DFT results

transition-state theory on RPBE with rev-vdW-DF2's prefactor run on a single W adatom on bare β-Mo2N(001) (remark: the same calculation in r2SCAN+rVV10 missed its lab check on barriers; the adatom is metastable, as it's lower once it enters or rearranges the surface) finished: single-path hopping rate in the most favourable direction at 25 °C = 2.1e-05 s⁻¹, single-path hopping rate in the most favourable direction at 100 °C = 0.054 s⁻¹, single-path hopping rate in the most favourable direction at 250 °C = 420 s⁻¹, single-path hopping rate in the most favourable direction at 400 °C = 60000 s⁻¹
transition-state theory on r2SCAN+rVV10 run on single W adatom on Mo_1ML/W(110) (pseudomorphic) (remark: not checked against measurements; the added element's arrangement is assumed) finished: single-path hopping rate in the most favourable direction at 25 °C = 0.31 s⁻¹, single-path hopping rate in the most favourable direction at 100 °C = 110 s⁻¹, single-path hopping rate in the most favourable direction at 250 °C = 89000 s⁻¹, single-path hopping rate in the most favourable direction at 400 °C = 3.6e+06 s⁻¹